Simulation summary

LaBi3Te6 (No. 11), point defect V_La by r2SCAN+rVV10 with HSE06 band edges (remark: further charges may be stable) -> (−/+) thermodynamic transition level above the valence band edge 0.06 eV, (−/+) thermodynamic transition level below the conduction band edge 1.07 eV, (3−/−) thermodynamic transition level above the valence band edge 0.30 eV, (3−/−) thermodynamic transition level below the conduction band edge 0.83 eV